Calculated properties

With r2SCAN, we obtain for Ni substituting for Si (NiSi) (10-fold site) in RuIr3Si2 (#26) (6.25% Ni) a density of states within about 0.4 eV of the Fermi level of 0.536 states/eV per atom. With HISS, we obtain for Ga substituting for Si (GaSi) in CsCl-type cobalt monosilicide (1 in 16) a density of states within about 0.4 eV of the Fermi level of 0.086 states/eV per atom, a spin polarisation near the Fermi level of 40.02 %, a net spin moment of the cell of 15.07 μB and a largest spin moment on one atom of 1.118 μB. Calculations on Hf3ZrIr4Ni4 (#8) with r2SCAN-L yield a density of states within about 0.4 eV of the Fermi level of 0.723 states/eV per atom. With r2SCAN, we obtain for Hf2Ta4SiGe3 (#38) a density of states within about 0.4 eV of the Fermi level of 0.291 states/eV per atom, a shear modulus (Hill average) of 115.1 GPa, a Young's modulus (Hill average) of 286.6 GPa, an energy of mixing from HfTa2Si2 and HfTa2Ge2 in the P4/mbm structure of -0.354 meV/atom, a Poisson's ratio (Hill average) of 0.245 and a longitudinal speed of sound in a polycrystal of 5.110 km/s. Calculations on a neutral C vacancy defect (VC) (site 2 of 2) in Zr8In2C3N3 (#164) (48-atom cell) with PBEsol yield a density of states within about 0.4 eV of the Fermi level of 0.332 states/eV per atom. With HSE06, we obtain for neutral antisite Au on the Pd sublattice (AuPd) in Pd2Au (#139) (27-atom cell) a density of states within about 0.4 eV of the Fermi level of 0.678 states/eV per atom. With r2SCAN, we obtain for neutral interstitial Ni (Ni_i) in Y5Ni2Bi (#69) (32-atom cell) a density of states within about 0.4 eV of the Fermi level of 0.878 states/eV per atom. With r2SCAN, we obtain for Ni substituting for Al (NiAl) in cubic Laves phase ytterbium dialuminide (1 in 16) (remark: doubtful) a density of states within about 0.4 eV of the Fermi level of 3.027 states/eV per atom. With LDA, we obtain for Y4As3Te (#47) a density of states within about 0.4 eV of the Fermi level of 0.248 states/eV per atom. Calculations on F substituting for O (FO) (next to 2 Ir and 1 Ru) in RuIrO4 (#65) (1 in 16) with PBEsol yield a density of states within about 0.4 eV of the Fermi level of 0.493 states/eV per atom. Calculations on Hf2Pt3Ni3 (#194) with rVV10 yield a density of states within about 0.4 eV of the Fermi level of 0.218 states/eV per atom. With PBEsol, we obtain for Ag substituting for Cu (AgCu) in BaPdCuSi (#160) (12.5% Ag) a density of states within about 0.4 eV of the Fermi level of 0.493 states/eV per atom.